Simulation summary

Compound, System, Functional, Remark, "Monolayer thickness (top atom of the uncoated surface to top atom of the molecules, excluding H) [Å]"
Ti(0001) (clean surface), "ordered monolayer of the phosphonic acid C12H27O3P (R-PO(OH)2 → RPO3H* + ½ H2, R = dodecyl), 3.37 molecules per square nanometre, with 1 in the computational cell", rev-vdW-DF2, "this kind of calculation missed its lab check; r2SCAN+rVV10's magnetism here may be an artefact; without spin, though the layer may be magnetic", 12.4